Crystal  Case  Theory  Remark  Quadrupole coupling C_Q of ¹¹⁵In [MHz]
amorphous In-Ga oxide (In:Ga = 3:1)  In atom (bonded to 6 O at 2.05 to 2.62 Å), defect-free, quenched sample 5  HSE06 on r2SCAN geometries  such values missed their lab check, which had only other elements; a learned potential made the glass; the sign means little, as η is near 1  299